Calculated properties

With HSE06@PBE, we obtain for the point defect v_S× (next to 3 Sn) in trigonal PtSnS₂Se₂ [P3m1] (24-atom cell) a computed width of the largest electronic gap close to EF of 0.897 eV and a computed E_LUMO − E_HOMO of 0.897 eV.